DFT results

the reaction RhCl(PF3)2* → Rh(PF3)2* + Cl* on Rh(211) precovered with 7.9 CH3 per nm², 1.78 nm² cell / rev-vdW-DF2 (remark: the barrier may be too high, as the path starts above the reactants' lowest state; the saddle has no imaginary mode on a rigid slab; the layer rearranges into a higher form than its reference, and a lower one may exist; the search may have missed a lower arrangement of the layer) / Rh-Cl distance in the transition state (breaking bond) 3.21 Å / net Bader charge on the adsorbate in the transition state -0.49 e / zero-point correction to the forward barrier 0.00 eV